Within DFT-PBE, V3In9Si [P6_3/mmc] is found to have a net moment of 0.0 μB per atom.
Within SevenNet-0 (machine-learned potential), Hg2SSe [P3m1] (-2% biaxial strain in the (0001) plane) is found to have a lowest optical phonon at the zone centre (negative if imaginary) of 21.13 cm⁻¹.
Within GFN1-xTB (tight binding), NiSi2 [Fm-3m] (at 12 GPa) (remark: without LO-TO splitting) is found to have a top optical phonon of 271 cm⁻¹.
Within DFT-PBEsol, Pb2SSe [P-4m2] is found to have an energy of formation of -0.3 eV per atom.
SiRu [R-3m] was studied in DFT-PBEsol, where its volume equals 13 Å³ per atom.
Within DFT-PBEsol, Cd2HgH6 [Immm] is found to have an energy of formation of 0.4 eV per atom.
Within PET-OMat-S (machine-learned potential), GaB3P4 [Amm2] (Ima2 order) is found to have a bulk modulus of 125 GPa.
CrTi4NbN6 [P-3m1] was studied in optB86b-vdW, where its calculated band gap equals 0.0 eV.
Within DFT-PBE, a 2D sheet of ZrPtS4 (-2% uniaxial strain in its plane, at right angles to a shortest lattice vector) is found to have an ionization potential of 6.0 eV.
Cs4Pb3GeBr12 [Im-3m] was studied in DFT-r2SCAN, where its energy of formation equals -1.5 eV per atom.
CoNi2WO6 [R3] (at 8 GPa) was studied in DFT-PBE, where its largest spin moment on one atom equals 2.343 μB.
CuBiO2 [P3m1] was studied in PBE+D3, where its volume equals 17 Å³ per atom.
cubic barium titanium oxide [Pm-3m] (+1.8% shear strain between [001] and [110]) was studied in DFT-PBE, where its energy relative to the unstrained cell equals 1.591 meV/atom and its shear stress equals 2.184 GPa.
Na2TaNbO6 [Pm] was studied in SevenNet-l3i5 (machine-learned potential), where its shear modulus (Hill average) equals 34.16 GPa, its Young's modulus (Hill average) equals 95.27 GPa, its Poisson's ratio (Hill average) equals 0.395, its longitudinal speed of sound in a polycrystal equals 6.043 km/s, its transverse speed of sound in a polycrystal equals 2.522 km/s and its elastic Debye temperature equals 362.5 K.
Within WC, mercury(I) iodide [Fm-3m] (remark: doubtful: it includes the strain energy of another functional's geometry) is found to have an energy relative to the I4/mmm structure of 150.6 meV/atom.
Within PET-MAD-S 1.6 (machine-learned potential), BST 50/50 [Amm2] (-1.5% uniaxial strain along [001]) is found to have a volume of 12 Å³ per atom.
PbAl2SnO6 [Fm-3m] was studied in PET-OMat-S (machine-learned potential), where its lowest optical phonon at the zone centre (negative if imaginary) equals -304.3 cm⁻¹.
HfTiV2O8 [P2] was studied in DFT-r2SCAN (remark: doubtful: so small a gap may close between the k-points), where its calculated band gap equals 0.0 eV.
MgMnO2 [I4_1/amd] was studied in PBE+U, where its volume equals 10 Å³ per atom.
Within DFT-PBE, anatase hafnium dioxide is found to have a mean electron mass of 0.62 electron masses.
InBi3Te3 [R3m] (+3% biaxial strain in the (0001) plane, other dimensions held) was studied in PBE+D3(BJ), where its calculated band gap equals 0.0 eV.
CoPd3Ni2Si3 [I-4m2] (at 6 GPa) was studied in PET-OMat-S (machine-learned potential), where its volume equals 14 Å³ per atom.
Cr4PbO8 [R-3m] was studied in PBE+U, where its energy of formation equals -2.0 eV per atom.
Sr2SnTiO6 [I4/m] was studied in DFT-PBEsol, where its energy relative to the P4/mmm structure equals -25.39 meV/atom.